Simulation summary

crystal	space group	system	method	remark	result	observed
In2Ga2SeS3	Fmm2	-	SCAN+rVV10	doubtful: the gap is so narrow that the bands may be crossed or inverted	computed energy band gap 0.11 eV	-
MAX-phase Mo2GaC	-	-	r2SCAN+D3(BJ)-ATM	-	density of states N(E) averaged over approximately E_F ± 0.4 eV 0.547 states/eV per atom	-
rock-salt PbS	-	Sb_{S}, 6.25% Sb	rVV10	doubtful	total spin moment m_s of the cell 0.249 μ_B; maximum local spin moment 0.082 μ_B	-
BaCuCrTe3(010) surface	P2_1/m	10.5 Å film	PBEsol	-	computed energy band gap 0.00 eV	-
orthorhombic perovskite BaTiO3	-	Se_{Ti}, 1 in 6	PBEsol	-	substitution energy 7.50 eV	-
akimotoite (MgSiO3)	R-3	Sn substituting for Si, 1 in 14	r2SCAN+rVV10	doubtful: the cell isn't fully relaxed	computed widest band gap in the vicinity of the Fermi level 6.236 eV; computed occupied-unoccupied gap 6.236 eV	undoped MgSiO3 (enstatite, Pbca): band gap = 8.8 eV (300 K, normal-incidence specular reflectance)
ordered Hg0.25Zn0.75S	Pmn2_1	Cu_{Zn} (site 1 of 2), 1 in 12	PBEsol	doubtful	total spin moment m_s of the cell 0.155 μ_B; maximum local spin moment 0.046 μ_B	-
Ti4Nb4Zn	I4/mmm	-	r²SCAN	-	density of states N(E) averaged over approximately E_F ± 0.2 eV 1.219 states/eV per atom	-